Simulation summary

Q: What does DFT-r2SCAN give for a Rh substitutional on Y in rhombohedral YOF (space group R-3m, no. 166) (remark: the spin is unsure)?
A: The μ_Rh in the PAW sphere at defect charge state q = -3 is 0.89 μ_B.